According to r2SCAN+rVV10, the (111) facet of AgPtAsS2 (Cmc21) has a surface energy per unit area of 0.88 J m⁻². At the DFT-r2SCAN level, the (10-10) facet of ordered Hf0.25Zr0.75 (P6/mmm) shows a surface energy per unit area of 2.08 J m⁻².